{"compound": "SrZrSi", "space_group": "P21/m", "method": "r²SCAN", "energy of formation [eV per atom]": -0.6}
{"compound": "Sc2Pd5Bi3", "space_group": "No. 6", "method": "r²SCAN+rVV10", "density [g/cm³]": 9.98, "energy above competing phases [meV/atom]": 69, "cohesive energy [eV/atom]": 4.46, "states at Fermi level [per eV per atom]": 0.29}
{"compound": "Hf4Ta3", "space_group": "No. 191", "method": "r²SCAN", "bulk modulus [GPa]": 135}
{"compound": "Nb10C7", "space_group": "C2/m", "method": "r²SCAN", "net moment [μB per atom]": 0.0}
{"compound": "Lu(BH4)3", "space_group": "No. 226", "method": "r²SCAN", "bulk modulus [GPa]": 34}
{"compound": "PdAgGa2", "space_group": "No. 4", "method": "r²SCAN", "net moment [μB per atom]": 0.0}
{"compound": "Tl3CdNi4O14", "space_group": "R-3m", "method": "r²SCAN", "density [g/cm³]": 8.43, "cohesive energy [eV/atom]": 3.84, "states at Fermi level [per eV per atom]": 0.353}
{"compound": "Li12Zn7CrSi4O24", "space_group": "Pm", "method": "r²SCAN", "bulk modulus [GPa]": 90}
{"compound": "Mo3CrRh11Pt", "space_group": "Pmm2", "method": "r²SCAN", "energy of formation [eV per atom]": -0.2}
{"compound": "MgSO4", "space_group": "Cmcm", "system": "(112) surface", "method": "r²SCAN+rVV10", "ionization potential [eV]": 8.3}
{"compound": "Ag4ZnS3", "space_group": "P-1", "method": "r²SCAN+rVV10", "volume [Å³ per atom]": 20}
{"compound": "Ge5Se4S", "space_group": "No. 62", "method": "r²SCAN+rVV10", "density [g/cm³]": 5.11, "energy above competing phases [meV/atom]": 18, "cohesive energy [eV/atom]": 3.65}
{"compound": "MnV5N3", "space_group": "No. 8", "method": "r²SCAN", "volume [Å³ per atom]": 10}
{"compound": "Ag4TaSb3O12", "space_group": "No. 160", "method": "r²SCAN", "density [g/cm³]": 7.06, "energy above competing phases [meV/atom]": 8, "cohesive energy [eV/atom]": 4.47}
{"compound": "Cu4SnO4", "space_group": "Pcca", "method": "r²SCAN+rVV10", "net moment [μB per atom]": 0.0}
{"compound": "Ag2ScRuO5", "space_group": "P2/c", "method": "r²SCAN", "largest atomic moment [μB]": 1.47, "magnetisation [T]": 0.00}
{"compound": "Mg3RuO5", "space_group": "No. 74", "method": "r²SCAN", "volume [Å³ per atom]": 11}
{"compound": "Li2Sc3Cr3O6(CO3)4", "space_group": "No. 2", "method": "r²SCAN", "bulk modulus [GPa]": 76}
{"compound": "Ti4MnAl3", "space_group": "No. 123", "system": "(421) surface plane", "method": "PBEsol", "surface energy [J/m²]": 2.1}
{"compound": "EuGe2-type SrGe2", "system": "(01-11) surface plane", "method": "r²SCAN", "surface energy [J/m²]": 0.6}
{"compound": "RbCr2OsO6", "space_group": "No. 182", "method": "r²SCAN+U", "remark": "the magnetic order is undecided", "net moment [μB per atom]": 0.0}
{"compound": "Nb2Cr2Mn2Ga3C3", "space_group": "No. 15", "method": "r²SCAN", "net moment [μB per atom]": 0.8}
{"compound": "LiMnOs3", "space_group": "No. 2", "method": "r²SCAN", "volume [Å³ per atom]": 15}
{"compound": "CuV2S4", "space_group": "No. 216", "system": "double counting: fixed, bands: r2scan, kelvin: 600", "method": "r²SCAN+DMFT at 600 K with a fixed double counting", "magnetic ions' share of the states at the poorer edge of the gap by DMFT, taken as 0 if there is no gap or a wide band sets it [%]": 0.00}